Formula & Space group & System & Method & Remark & Result \\
\hline
CoPd$_2$Te$_2$ & Ibam & - & DFT-PBEsol & - & density 9.91 g/cm³; energy above competing phases -11 meV/atom; states at Fermi level 0.42 per eV per atom \\
Mn$_2$As$_2$Se$_5$ & P-1 & - & r²SCAN+rVV10 & - & magnetic moment 0.00 μB per atom \\
PbTiO$_2$ & P4/mmm & - & r²SCAN+U+rVV10 & the magnetic order is undecided & magnetic moment 0.00 μB per atom \\
Li6LaAs3 & R-3m & - & DFT-r2SCAN & - & formation energy -1.03 eV per atom \\
VAu$_5$BeSb$_3$ & Cm & - & r²SCAN+rVV10 & - & volume 19.7 Å³ per atom \\
Cs$_2$AuBi & Cmcm & - & DFT-HSE06 & - & calculated least direct gap 1.34 eV; calculated band gap with spin-orbit coupling 1.36 eV \\
SnGe & C2/m & (10-1) surface & DFT-r2SCAN & - & surface energy 0.86 J/m² \\
Li$_2$NbN$_2$F & P-3m1 & - & DFT-HSE06 & - & formation energy -1.66 eV per atom \\